Ga vacancy in GaAl7O12 [R-3] was studied in r²SCAN with HSE06 band edges, where its (3-/2-) charge transition level above the VBM equals 3.36 eV and its (3-/2-) charge transition level below the CBM equals 4.04 eV.
Within r²SCAN+rVV10, a neutral S vacancy in Si2SeS3 [Cm] (site 2a at 0.12 0 0.91, S-rich) is found to have an energy of formation with atoms fixed at their unrelaxed positions of 3.34 eV and a change in net magnetisation of 0.0 μB.
Within r²SCAN with HSE06 band edges, F vacancy in ZnAu2F8 [P21/c] (site 4e at 0.07 0.1 0.19, in the growth that favours it most) (remark: further charges may be stable) is found to have a defect formation energy E^f for a mid-gap Fermi level of 1.02 eV.
Within r²SCAN with HSE06 band edges, Ho on Mg's site in MgBe2S3 [Cc] (remark: further charges may be stable) is found to have a 0–0 transition energy for hole capture starting from charge state 0 of 3.40 eV, an E_rel (h⁺ capture at q = 0) of 0.57 eV, an avg. phonon energy (h⁺ capture at q = 0) of 41 meV, a Huang–Rhys factor (lower bound) for hole capture in the 0 charge state of 14.0, a classical activation barrier to radiationless hole capture at a centre of charge 0 of 3.52 eV and an emission maximum assuming radiative hole capture by a center of charge 0 of 2.83 eV.
Within r²SCAN+rVV10 with HSE06 band edges, sulfur-site fluorine in ordered Sb₂Se₁.₅S₁.₅ [Pmc2₁] (2b site (0.5, 0.45, 0.27), under growth conditions most favorable to the defect) is found to have a defect formation energy E^f for a mid-gap Fermi level of 0.28 eV.
The (100) surface plane of ordered Na₅.₅Li₂.₅Ba₇N₃ [F4̄3m] (top layer 2 Na, then 2 Li and, on the other side, top layer N, then 4 Ba) was studied in r2SCAN, where its average surface energy of the two slab faces equals 0.25 J/m^2 and its half the trace of the mean surface stress tensor (tensile positive) equals 0.3 N/m.
Within r²SCAN+rVV10 with HSE06 band edges, Fe on Mg's site in Mg3Se2S [Cc] (site 4a at 0.0 0.24 0.51) is found to have a luminescence band width at 300 K for capture of an electron by the defect with charge +1 of 0.35 eV.
Calcium-site lithium in double perovskite Ca₃TeO₆ (site at 0 0 0, multiplicity 2, Wyckoff letter a) was studied in r²SCAN with HSE06 band edges (remark: further charges may be stable), where its luminescence band width at 300 K for capture of an electron by the defect with charge 0 equals 0.74 eV.